Simulation summary

crystal, method, remark, γGB [J/m²], excess volume per unit area [angstrom]
(202̄3) twin grain boundary in WC-structured TaN, r2SCAN meta-GGA, not checked against measurements; a lower structure may exist, 2.385, 0.52